Computed values

Compound & Symmetry & Theory & Effective mass of electrons [m₀] \\
\hline
palmierite-type lead(II) orthovanadate & - & DFT (r2SCAN) & 5.20 \\
V3Ca2O8 & P63, hexagonal & r²SCAN+U & 11.00 \\
NpNd2Rb2S6 & C2/m, monoclinic & r²SCAN+rVV10 & 4.30 \\
Sn2SeS & Pmn21, orthorhombic & r²SCAN+rVV10 & 0.25 \\
zircon dysprosium orthovanadate & - & DFT (r2SCAN) & 1.20 \\
ZrGaCsBr6 & P-31c, trigonal & r²SCAN+rVV10 & 13.00 \\
Mn3Cr(PO4)6 & R3 & r²SCAN+U & 5.20 \\
MnSrKBr5 & C2/c, monoclinic & r²SCAN+U+rVV10 & 0.39 \\
Cd3SeS2 & Fdd2, orthorhombic & r²SCAN+rVV10 & 0.14 \\
VCaRb2F6 & Fm-3m, cubic & r²SCAN+U & 0.50 \\
Mn3O4F2 & P21/c & r²SCAN+U & 1.90 \\
SnInBiBr6 & P-31c, trigonal & r²SCAN+rVV10 & 0.56 \\
Cr2Ga4O9 & P-3c1, trigonal & r²SCAN+U & 6.40 \\
Al4InTe7 & Pmn21, orthorhombic & r²SCAN+rVV10 & 2.50 \\
C11H11N3O & P21, monoclinic & r²SCAN+rVV10 & 14.00 \\
BaLi3P2 & C2/m, monoclinic & DFT (r2SCAN) & 0.68 \\
CdLiCsF4 & P21/m, monoclinic & DFT (r2SCAN) & 0.59 \\
Mg2FeTaO6 & R3 & r²SCAN+U & 42.00 \\
CuYRbBr6 & P1, triclinic & r²SCAN+rVV10 & 21.00 \\
GeMoO4 & I41md, tetragonal & r²SCAN+U & 0.93 \\
Rb2NbI6O18 & R-3, rhombohedral & DFT (r2SCAN) & 2.70 \\
MnSb2H4F16 & P-1, triclinic & r²SCAN+U+rVV10 & 0.86 \\
Ta3SBr7 & Cm, monoclinic & r²SCAN+rVV10 & 3.00 \\
Li4CoTiO6 & C2 & r²SCAN+U & 5.40 \\
CsRhMo2O8 & P-3m1 & DFT (r2SCAN) & 3.00 \\
CuRuTaO6 & P42nm & DFT (r2SCAN) & 2.80 \\
C14H10N2OS & Pc, monoclinic & r²SCAN+rVV10 & 2.80 \\
FeBiCa2O6 & C2/m, monoclinic & r²SCAN+U & 0.75 \\
PaTm2Tl2S6 & C2/m, monoclinic & r²SCAN+rVV10 & 1.80 \\
orthorhombic palladium disulfide & Pbca, orthorhombic & HSE06 with spin–orbit coupling & 0.57 \\
BiNd3O4Cl4 & Pmm2, orthorhombic & DFT (r2SCAN) & 0.95 \\
Zn4CdSe5 & P3m1, trigonal & DFT (r2SCAN) & 0.14 \\